DFT results

At the transition-state theory on rev-vdW-DF2//r²SCAN+rVV10 level, the reaction [C6H6N]* + HfCp2Cl2 → Cl* + [C6H6N]Hf(C5H5)2Cl* (HfCp2Cl2 = dichlorobis(cyclopentadienyl)hafnium) at a full inhibitor layer of aniline (bound by aniline → C6H6N* + ½ H2; 2.7 per nm²) on clean W(110) (supercell area 1.48 nm², p_gas = 10 Pa) (remark: not checked against measurements; an unconfirmed saddle; the product can fall back, so it assumes a further step that takes 1 s; with estimated vibrations) shows a log10 of the net rate per site in s⁻¹, ignoring competing reactions (150 °C) of -9.0, a log10 of the net rate per site in s⁻¹, ignoring competing reactions (250 °C) of -8.0 and a log10 of the net rate per site in s⁻¹, ignoring competing reactions (350 °C) of -8.9. At the transition-state theory on ωB97M-V//r²SCAN+rVV10 level, the reaction O-H* + Ru(EtCp)(NC4H4) → O-Ru(EtCp)* + pyrrole (Ru(EtCp)(NC4H4) = (ethylcyclopentadienyl)(pyrrolyl)ruthenium) at a full inhibitor layer of (dimethylamino)trimethylsilane (bound by SiMe3(NMe2) + H* → SiC3H9* + C2H7N; 2.8 per nm²), less one molecule per cell, on OH-terminated amorphous SiO2 (4.1 OH nm⁻²) (supercell area 1.45 nm², p_gas = 10 Pa) (remark: not checked against measurements; from a constrained structure, not a true saddle; one patch of a glass that a learned potential made; the slab has a lower form; the top may be a constrained point on the way into the layer; with estimated vibrations) shows a log10 of the net rate per site in s⁻¹, ignoring competing reactions (150 °C) of -8.5, a log10 of the net rate per site in s⁻¹, ignoring competing reactions (250 °C) of -6.6 and a log10 of the net rate per site in s⁻¹, ignoring competing reactions (350 °C) of -5.7. According to transition-state theory on r²SCAN+rVV10, the reaction Ru(C6H6)(chd·H)* + H2 → Ru(chd·H)(H2)* + C6H6 (with the co-reactant's H-H bond parted) on amorphous HfO2 with 6.7 OH per nm² after the reaction O-H* + Ru(C6H6)(chd) → O-Ru(C6H6)(chd·H)* (supercell area 1.19 nm², p_gas = 10 Pa) (remark: not checked against measurements; a lower path may exist; a structure isn't fully relaxed; one patch of a glass that a learned potential made; the saddle may be that of another motion; with estimated vibrations) has a log10 of the net rate per site in s⁻¹, ignoring competing reactions (150 °C) of -13.0, a log10 of the net rate per site in s⁻¹, ignoring competing reactions (250 °C) of -9.9, a log10 of the net rate per site in s⁻¹, ignoring competing reactions (350 °C) of -7.7 and a log10 of the net rate per site in s⁻¹, ignoring competing reactions (450 °C) of -6.2. According to transition-state theory on optB88-vdW//r²SCAN+rVV10, the reaction Hf(MeCp)2Me2 → Hf(MeCp)Me2* + MeCp* (Hf(MeCp)2Me2 = dimethylbis(methylcyclopentadienyl)hafnium) at a full inhibitor layer of aniline (bound by aniline → C6H6N* + ½ H2; 1.9 per nm²) on clean Ru(0001) (supercell area 1.57 nm², p_gas = 10 Pa) (remark: not checked against measurements; from a constrained structure, not a true saddle; other bonds change too; the product can fall back, so it assumes a further step that takes 1 s; with estimated vibrations) has a log10 of the net rate per site in s⁻¹, ignoring competing reactions (150 °C) of -17.3, a log10 of the net rate per site in s⁻¹, ignoring competing reactions (250 °C) of -16.9 and a log10 of the net rate per site in s⁻¹, ignoring competing reactions (350 °C) of -16.6.